First-principles data

crystal  space group  method  result
MoNi₉In₂  P4/mmm  r²SCAN  5p-projected electron count per In site in the occupied bands 2.5; normalized first moment of the occupied In 5p projected density of states about E_F -4.13 eV
Ta₆V₃Fe₃C₂  Imm2  r²SCAN  5d-projected electron count per Ta site in the occupied bands 4.0; normalized first moment of the occupied Ta 5d projected density of states about E_F -2.65 eV; 3d-projected electron count per V site in the occupied bands 3.9; normalized first moment of the occupied V 3d projected density of states about E_F -1.75 eV; 3d-projected electron count per Fe site in the occupied bands 6.7; normalized first moment of the occupied Fe 3d projected density of states about E_F -2.57 eV
Tl₄Sn₅Sb₈Se₂₄  C2/m  r2SCAN+rVV10  6s-projected electron count per Tl site in the occupied bands 1.9; normalized first moment of the occupied Tl 6s projected density of states about E_F -4.92 eV; 6p-projected electron count per Tl site in the occupied bands 1.0; 5s-projected electron count per Sn site in the occupied bands 1.3; normalized first moment of the occupied Sn 5s projected density of states about E_F -8.29 eV; 5p-projected electron count per Sn site in the occupied bands 2.1
MnPdPtO6  P-31c  r²SCAN  2p-projected electron count per O site in the occupied bands 4.8; centre of gravity of the occupied O 2p states with respect to the top of the valence band -3.97 eV
K2HgSe2  C2/m  r2SCAN+rVV10  3p-projected electron count per K site in the occupied bands 6.0; centre of gravity of the occupied K 3p states with respect to the top of the valence band -13.22 eV; 5d-projected electron count per Hg site in the occupied bands 9.9; centre of gravity of the occupied Hg 5d states with respect to the top of the valence band -6.71 eV; 4p-projected electron count per Se site in the occupied bands 5.1; centre of gravity of the occupied Se 4p states with respect to the top of the valence band -1.14 eV
Rh₃Zn₄  R3̄  r²SCAN  4d-projected electron count per Rh site in the occupied bands 8.8; normalized first moment of the occupied Rh 4d projected density of states about E_F -2.02 eV; 3d-projected electron count per Zn site in the occupied bands 10; normalized first moment of the occupied Zn 3d projected density of states about E_F -6.96 eV
La₂MnO₂Se₂  P4̄m2  r²SCAN  5d-projected electron count per La site in the occupied bands 1.3; centre of gravity of the occupied La 5d states with respect to the top of the valence band -2.94 eV; 4f-projected electron count per La site in the occupied bands 0.2; centre of gravity of the occupied La 4f states with respect to the top of the valence band -2.08 eV; 3d-projected electron count per Mn site in the occupied bands 5.4; centre of gravity of the occupied Mn 3d states with respect to the top of the valence band -2.29 eV
C₂₁H₁₇N  P1̄  r2SCAN+rVV10  2p-projected electron count per C site in the occupied bands 2.8; centre of gravity of the occupied C 2p states with respect to the top of the valence band -4.98 eV; 1s-projected electron count per H site in the occupied bands 0.7; centre of gravity of the occupied H 1s states with respect to the top of the valence band -5.75 eV; 2p-projected electron count per N site in the occupied bands 3.5; centre of gravity of the occupied N 2p states with respect to the top of the valence band -3.84 eV
TiAgAuIn  I-4m2  r²SCAN  3d-projected electron count per Ti site in the occupied bands 2.9; normalized first moment of the occupied Ti 3d projected density of states about E_F -1.88 eV; 4d-projected electron count per Ag site in the occupied bands 9.8; normalized first moment of the occupied Ag 4d projected density of states about E_F -5.72 eV; 5d-projected electron count per Au site in the occupied bands 9.6; normalized first moment of the occupied Au 5d projected density of states about E_F -5.49 eV
CuCd2F8  C2/m  r²SCAN  3d-projected electron count per Cu site in the occupied bands 8.6; centre of gravity of the occupied Cu 3d states with respect to the top of the valence band -4.15 eV; 4d-projected electron count per Cd site in the occupied bands 9.9; centre of gravity of the occupied Cd 4d states with respect to the top of the valence band -4.85 eV; 2p-projected electron count per F site in the occupied bands 5.6; centre of gravity of the occupied F 2p states with respect to the top of the valence band -2.09 eV
LaMoN₃  P2₁/m  r²SCAN  5d-projected electron count per La site in the occupied bands 1.3; centre of gravity of the occupied La 5d states with respect to the top of the valence band -2.57 eV; 4f-projected electron count per La site in the occupied bands 0.2; centre of gravity of the occupied La 4f states with respect to the top of the valence band -1.48 eV; 4d-projected electron count per Mo site in the occupied bands 3.8; centre of gravity of the occupied Mo 4d states with respect to the top of the valence band -3.71 eV
Cs₂AgVSe₄  Fddd  r2SCAN+rVV10  5p-projected electron count per Cs site in the occupied bands 6.0; centre of gravity of the occupied Cs 5p states with respect to the top of the valence band -8.07 eV; 4d-projected electron count per Ag site in the occupied bands 9.7; centre of gravity of the occupied Ag 4d states with respect to the top of the valence band -3.77 eV; 3d-projected electron count per V site in the occupied bands 3.8; centre of gravity of the occupied V 3d states with respect to the top of the valence band -2.22 eV
Ti₅V₈  R3̄m  r²SCAN  3d-projected electron count per Ti site in the occupied bands 2.9; normalized first moment of the occupied Ti 3d projected density of states about E_F -1.03 eV; 3d-projected electron count per V site in the occupied bands 4.0; normalized first moment of the occupied V 3d projected density of states about E_F -1.23 eV
Sc₄Hf₃ZrN₈  R3̄m  r²SCAN  3d-projected electron count per Sc site in the occupied bands 1.5; normalized first moment of the occupied Sc 3d projected density of states about E_F -4.09 eV; 5d-projected electron count per Hf site in the occupied bands 2.2; normalized first moment of the occupied Hf 5d projected density of states about E_F -4.81 eV; 4d-projected electron count per Zr site in the occupied bands 2.3; normalized first moment of the occupied Zr 4d projected density of states about E_F -4.51 eV
La₃PSe₂  P3̄m1  r2SCAN+rVV10  5d-projected electron count per La site in the occupied bands 2.0; 4f-projected electron count per La site in the occupied bands 0.2; normalized first moment of the occupied La 4f projected density of states about E_F -2.38 eV; 3p-projected electron count per P site in the occupied bands 3.8; normalized first moment of the occupied P 3p projected density of states about E_F -2.64 eV; 4p-projected electron count per Se site in the occupied bands 4.5
Sr₄AsP₂  I4̄2d  r2SCAN+rVV10  4s-projected electron count per As site in the occupied bands 1.8; normalized first moment of the occupied As 4s projected density of states about E_F -9.10 eV; 4p-projected electron count per As site in the occupied bands 4.8; normalized first moment of the occupied As 4p projected density of states about E_F -0.90 eV; 3p-projected electron count per P site in the occupied bands 4.8; normalized first moment of the occupied P 3p projected density of states about E_F -0.88 eV